Calculated properties

formula & space group & case & method & electron effective mass [m₀] \\
\hline
RhTeBr & C2/m & sheet, 2 layers & HISS+SOC & 0.34 \\